Computed values

crystal	space group	system	functional	energy difference ΔE with respect to the unstrained lattice [meV/atom]	uniaxial stress (+ tensile, − compressive) [GPa]
RbKLa<sub>2</sub>Te<sub>4</sub>	C2/m	[001] axis strained uniaxially by +1.5%	DFT (PBE)	0.988	0.534